Calculated properties

In<sub>8</sub>SeS<sub>5</sub> (P2/m) | DFT (LDA) | mixing energy relative to In<sub>4</sub>Se<sub>3</sub> and In<sub>4</sub>S<sub>3</sub> in the Pnnm structure 1.888 meV per atom
In<sub>16</sub>Se<sub>11</sub>S (Pm) | DFT-PBE (remark: doubtful: it includes the strain energy of another functional's geometry) | mixing energy relative to In<sub>4</sub>Se<sub>3</sub> and In<sub>4</sub>S<sub>3</sub> in the Pnnm structure 0.121 meV per atom